Computed values

At the r2SCAN meta-GGA level, Ba2AuN [P63/mmc, hexagonal] shows a formation energy per atom of -0.68 eV per atom.